Simulation summary

r2SCAN run on LiLa4AlO8 [#65] finished: net magnetization = 0.0 μB per atom